Computed values

r2SCAN on HSE06 geometries run on bixbyite In2O3 (Ia-3), N on O's site next to Si on In's site, charge +1, spin 1/2, on the In site with 6 O at a mean 2.19 Å, about C1 symmetry (remark: this charge is never the stable one) finished: net spin on all the In atoms = -0.02 electrons, net spin on all the N atoms = 0.90 electrons, net spin on all the O atoms = 0.13 electrons, net spin on all the Si atoms = 0.00 electrons
transition-state theory on ωB97M-V//r2SCAN+rVV10 run on amorphous SiO2 with 4.1 OH per nm², dicarbonyl(methylcyclopentadienyl)(nitrosyl)molybdenum adsorbed, 1.45 nm² cell (remark: not checked against measurements; one patch of a glass that a learned potential made; the slab has a lower form) finished: Arrhenius activation energy of molecular desorption (250 °C) = 1.24 eV, log10 of the rate constant of molecular desorption in s⁻¹ (150 °C) = 4.5, log10 of the rate constant of molecular desorption in s⁻¹ (250 °C) = 7.3, log10 of the rate constant of molecular desorption in s⁻¹ (350 °C) = 9.2, log10 of the rate constant of molecular desorption in s⁻¹ (450 °C) = 10.6
r2SCAN with HSE06 band edges + a hydrogenic model with r2SCAN's band mass run on orthorhombic Ta3N5, Zn_i (remark: a lower state may be missing) finished: transition level above valence band (+2/+1) = 2.26 eV, transition level below conduction band (+2/+1) = 0.01 eV, transition level above valence band (+1/0) = 2.27 eV, transition level below conduction band (+1/0) = 0.00 eV
r2SCAN run on GeSi3 (P-4m2), interstitial C, an ordered alloy (remark: the spin is unsure; a lower state may be missing) finished: unpaired electrons (charge +1) = 1, unpaired electrons (charge 0) = 0.0, unpaired electrons (charge -1) = 1, local moment on the C atom (charge +1, in its PAW sphere) = 0.30 μB, local moment on the C atom (charge -1, in its PAW sphere) = 0.02 μB
HISS run on F on O's site in amorphous In-Ga-Zn oxide (In:Ga:Zn = 1:3:2), at an O site originally bonded to Ga at 1.84 Å, Ga at 1.85 Å, Zn at 1.99 Å, Fermi level at the conduction band minimum, against ½F2 and ½O2 (remark: a learned potential made the glass; not checked against measurements; one site in one model; the ion has left its site, so it's more like an interstitial near a neutral vacancy) finished: formation energy (charge -1) = 0.28 eV
CCSD(T)//PBE0-D3(BJ) run on gas-phase reaction Ti(SiCl3)(NMe2)3 → Ti(NMe2)3 + SiCl3 (remark: not checked against measurements) finished: bond dissociation enthalpy at 298 K = 306.4 kJ/mol
RPBE ΔSCF on r2SCAN+rVV10 geometries run on bare cubic TaN(100), distorted, O atom (bonded to 2 H, and to Ta of the surface) of intact adsorbed H2O, coverage 0.65 per nm² (remark: not checked against measurements; the thin slab distorts; the surface is metastable, as it has a lower form; the slab is probably too thin, so it may be 0.4 eV off; at best metastable, as a reacted form is lower) finished: core-level O 1s binding-energy shift (relative to O bonded to 2 H in gaseous H2O, after adding the adsorbate-free surface's work function) = -2.28 eV
r2SCAN run on InGaZnO4 (P2/m, monoclinic), Al_Ga–Si_Ga complex, Ga and Zn ordered in rows, charge +1, C1 but nearly Cs symmetry, local vibrational mode: the 5th highest of 6 (remark: its lab check passed, but had no case like this) finished: isotope shift of the harmonic wavenumber (³⁰Si in place of ²⁸Si at the defect's Si) = -4.2 cm-1, isotope shift of the harmonic wavenumber (¹⁸O in place of ¹⁶O at an O 1.74 Å from the defect's Al) = -23.7 cm-1
ωB97M-V//ωB97X-D3(BJ) run on the gas-phase dissociation BF3(NHMe2)⁺ (in loosely held pieces) → BF3⁺ + HNMe2 (remark: not checked against measurements; unsure, as CCSD(T) disagrees) finished: dissociation energy at 0 K = 7.24 eV
r2SCAN+rVV10 run on Cl-covered Si(111), reaction SiH2(g) + Cl* → SiH2Cl* (insertion in a surface bond) at a surface Si atom, 1.15 nm² cell (remark: a structure isn't fully relaxed; other bonds change too; the saddle covers only part of the step; the saddle may be that of another motion) finished: zero-point correction to the transition-state energy (relative to the separated reactants) = 0.10 eV
HISS run on monoclinic HfO2 (P21/c, monoclinic), Rh_i, net spin 0 μB at charge +1 and 1 μB at charge 0 (remark: one charge is never the lowest (negative U); a lower electronic state was found; the host also self-traps holes; from an extrapolated curve; such barriers missed their lab check, and real ones can be far lower) finished: classical capture barrier from the configuration-coordinate curves (hole capture at charge 0) = 2.32 eV
TASK run on TiPt8 (I4/mmm, tetragonal) (remark: not checked against measurements) finished: ballistic conductance per area (across the (001) plane) = 1.02 ×10¹⁵ S/m², ballistic conductance per area (across the (100) plane) = 0.948 ×10¹⁵ S/m², ballistic conductance per area (across the (110) plane) = 0.938 ×10¹⁵ S/m², ballistic conductance per area (across the (101) plane) = 1.02 ×10¹⁵ S/m², ballistic conductance per area (across the (111) plane) = 1.02 ×10¹⁵ S/m², ballistic conductance per area (mean over all planes) = 0.984 ×10¹⁵ S/m²
rev-vdW-DF2 run on H loss from adsorbed cyclo[CCCHCHCH] to give adsorbed cyclo[CCCCHCH] and adsorbed H on Sc/Si-terminated ScSi(010) (axes ordered c < a < b) (remark: this method missed its lab check; the barrier may be too low, as DFT didn't follow the whole path) finished: activation barrier from the adsorbed reactant = 1.38 eV
CCSD(T)//ωB97X-D3(BJ) run on gaseous GaCl3(C2H4), name: trichloro(ethylene)gallium (remark: not checked against measurements) finished: vertical ionization energy = 11.38 eV, adiabatic electron affinity = 2.04 eV, anion vertical detachment energy = 3.35 eV
LDA run on polar orthorhombic (Pca21) Hf0.5Zr0.5O2 with Sc on 6.25% of the cation sites and compensating vacancies on 1.56% of the O sites, (001) film at -2% biaxial strain, one quasi-random Hf15Zr15Sc2O63 cell, uniform polarization reversal with oxygen crossing the cation planes, through Pbcm (remark: the same calculation in r2SCAN+rVV10 missed its lab check; real films switch at far lower fields) finished: intrinsic coercive field from the path's steepest slope (forward) = 20.4 MV/cm, intrinsic coercive field from the path's steepest slope (backward) = 20.1 MV/cm
r2SCAN-D4//ωB97X-D3(BJ) run on reaction SiFClI(g) + e⁻ → SiFI⁺(g) + Cl(g) + 2e⁻ (remark: not checked against measurements) finished: thermochemical threshold energy at 0 K = 12.35 eV
HSE06 run on beta-Ga2O3 (C2/m, monoclinic), V_O–V_O complex, in its lowest form at each charge (remark: not checked against measurements) finished: lowest principal value of the elastic dipole (positive if it expands the crystal) (charge +2, Fermi level at the valence band top) = -6.0 eV, middle principal value of the elastic dipole (positive if it expands the crystal) (charge +2, Fermi level at the valence band top) = 0.5 eV, highest principal value of the elastic dipole (positive if it expands the crystal) (charge +2, Fermi level at the valence band top) = 5.3 eV
RPBE on r2SCAN+rVV10 geometries run on shorted parallel-plate capacitor made of (0001)-oriented WZ Al0.75Y0.25N and (111)-oriented, tantalum-terminated TaN electrodes, 8 cation planes thick, ordered alloy with zigzag chains of the rarer cation, rock-salt TaN strained to fit the film, abrupt single-domain model (remark: not checked against measurements; the electrode is strained by up to 7.8%; an electrode reconstructed) finished: out-of-plane electric field in the film (negative if it opposes the polarization) = 2.1 MV/cm
LDA run on NaTaO3 crystallized in a perovskite lattice, (001) film at 0% biaxial strain, space group Pnma, pseudocubic axes a ≤ b (remark: the same calculation in PBEsol on the r2SCAN+rVV10 structure missed its lab check) finished: optical permittivity along a = 5.29, optical permittivity along b = 5.31, optical permittivity along c = 5.29
HSE06 ΔSCF on r2SCAN geometries run on CuAu-I ordered InGaAs2, V_Ga, In and Ga in alternate (001) planes (the real alloy is mostly random), charge -3, atom: Ga with 4 As at 2.42 to 2.52 Å, 4.1 Å from the defect (remark: such values missed their lab check, which had only other elements; one k-point can split like atoms by about 0.3 eV) finished: core-level Ga 2p binding-energy shift (relative to the perfect crystal) = -0.82 eV
rev-vdW-DF2 on rescaled r2SCAN+rVV10 geometries run on BN (P63/mmc, hexagonal), decohesion between adjacent (0001) planes, layered hexagonal structure, cut between atomic planes 3.26 Å apart, with B and N outermost on both sides (remark: not checked against measurements) finished: relaxed work of separation (both faces together, in the 1×1 cell) = 0.372 J/m², rigid work of separation (both faces together, unrelaxed) = 0.373 J/m², peak traction (in rigid separation, estimated at r2SCAN+rVV10's peak opening) = 2.15 GPa
r2SCAN run on a-InGaZnO (In:Ga:Zn = 5:1:3), In atom (bonded to 6 O; 3.25 Å from the defect) at an O vacancy (charge +2; the missing O was bonded to 2 In and 1 Zn; nearest metals Zn at 2.2 Å, In at 2.3 Å, In at 2.7 Å, Zn at 3.2 Å and In at 3.3 Å) (remark: not checked against measurements; a learned potential made the glass; without the cell's charged background, about 0.2 eV higher per unit of positive charge; with the core hole its sign may differ) finished: initial-state In 1s binding-energy shift (relative to its element's mean in the defect-free film) = 0.09 eV, initial-state In 1s binding-energy shift (relative to the same atom without the defect) = 0.17 eV
RPBE-D3//r2SCAN+rVV10 run on SiH2(NHtBu)2 adsorbed on bare AlN(10-10), coverage 0.59 per nm², intact (remark: not checked against measurements; partly dissociated, with a bond stretched by over 18%) finished: adsorption energy (negative if bound) = -4.24 eV
LAK run on CoPtO2 (R-3m, rhombohedral), r2SCAN structure finished: ballistic conductance per area (across the (0001) plane) = 0.0102 ×10¹⁵ S/m², ballistic conductance per area (across the (10-10) plane) = 0.405 ×10¹⁵ S/m², ballistic conductance per area (across the (11-20) plane) = 0.442 ×10¹⁵ S/m², ballistic conductance per area (across the (10-11) plane) = 0.402 ×10¹⁵ S/m²
PBEsol run on CuAl2 (I4/mcm, tetragonal), N atoms dispersed at random in the lattice interstices, 11.9 per 100 lattice sites (remark: a cell changed shape, which a film might not allow) finished: shortest distance from N to the nearest N = 4.34 Å, shortest distance from N to the nearest Cu = 3.03 Å, shortest distance from N to the nearest Al = 1.86 Å, shortest distance from Cu to the nearest Cu = 2.34 Å, shortest distance from Cu to the nearest Al = 2.46 Å, shortest distance from Al to the nearest Al = 2.62 Å
r2SCAN+rVV10 run on substrate-free ultrathin film of anatase-type TiO2 (parent space group I41/amd, (001) orientation, 6 cation layers), 2×2 cell, with 3 HCl taken up on each face per 57 Å² cell (remark: not checked against measurements; sensitive to the arrangement of H) finished: spacing between cation layers 1 and 2 (counted from the face with the higher vacuum level) = 2.368 Å, spacing between cation layers 2 and 3 (counted from the face with the higher vacuum level) = 2.382 Å, spacing between cation layers 3 and 4 (counted from the face with the higher vacuum level) = 2.383 Å, spacing between cation layers 4 and 5 (counted from the face with the higher vacuum level) = 2.379 Å, spacing between cation layers 5 and 6 (counted from the face with the higher vacuum level) = 2.361 Å
harmonic transition-state theory on RPBE//rev-vdW-DF2 run on the reaction SiHF* → SiH* + F* on Ni-terminated δ-Ni2Si(100) (axes b < a < c) finished: log10 of the forward rate constant in s⁻¹ (200 °C) = -2.4, log10 of the forward rate constant in s⁻¹ (300 °C) = 0.2, log10 of the forward rate constant in s⁻¹ (400 °C) = 2.1, log10 of the backward rate constant in s⁻¹ (300 °C, per site at unit coverages) = 5.2
r2SCAN run on self-trapped-hole peroxide state (q = +2) in a-In-Ga-Zn-O with In:Ga:Zn = 3:1:2, charge +2, as a peroxide ion, with O bonded to Ga at 1.89 Å, Zn at 2.24 Å, and O bonded to Zn at 2.05 Å, Zn at 2.14 Å, In at 2.32 Å (remark: a learned potential made the glass; the holes would rather be in the valence band) finished: O-O bond length = 1.500 Å, highest harmonic wavenumber of the defect's atoms, with the host held = 817 cm-1, mean Bader charge of that O = -0.70 e
rev-vdW-DF2 run on cyclo[CH(O)CHCHCHCH]_ad + O_ad → cyclo[CCHCH(O)CHCH]_ad + OH_ad on the (110) surface of W (remark: this method missed its lab check) finished: activation barrier from the separately adsorbed reactants = 1.61 eV
r2SCAN+rVV10 run on TiN(111), with a full layer of O in the places of the next N, after adsorbing 12.9 F per nm², 0.93 nm² cell (remark: a rebuilt layer, which a real surface needn't reach) finished: number of broken back bonds in the cell = 18
ωB97M-V/SMD//B3LYP-D4 run on the intermediate in the aqueous cleavage of the Si-O bond of Si(OH)3-OSiH3 (a cluster model of SiO2) by HCl, 3 further explicit waters, etchant at 1 mol/L, its parts already together, associative path; at this point: adduct (remark: a structure keeps a stray imaginary mode) finished: Si-O Wiberg bond order (bond to the leaving group) = 0.43, intrinsic atomic orbital charge on the central Si = 1.78 e, intrinsic atomic orbital charge on the leaving O = -0.87 e, Si-Cl Wiberg bond order (new bond) = 0.57
r2SCAN run on TiSi2 (Fddd, orthorhombic), S_i, most stable site, S takes a site of Si and pushes that atom out, S next to 5 Ti and 4 Si, host Si displaced off the lattice sites finished: vibrational energy ħω of S in the fixed host (lowest of three modes) = 29 meV, vibrational energy ħω of S in the fixed host (middle of three modes) = 29 meV, vibrational energy ħω of S in the fixed host (highest of three modes) = 35 meV